[DFT-r2SCAN] ordered Hf0.5Zr0.5O2 in #125, (211) surface plane, terminated by O (out of HfZrO2) over half a plane of O, half a plane of O, HfZrO (out of HfZrO2) and HfZrO2, from the bulk band edges: CBM depth below vacuum = 3.9 eV